DFT results

HSE06 hybrid DFT gives Be5Al6Ge5As16 [P-4] a calculated energy band gap of 0.9 eV.
GW (G0W0@r2SCAN) gives iridium tantalum oxide (IrTaO4) [I4_1md, #109] (start: r²SCAN) a calculated energy band gap of 2.3 eV.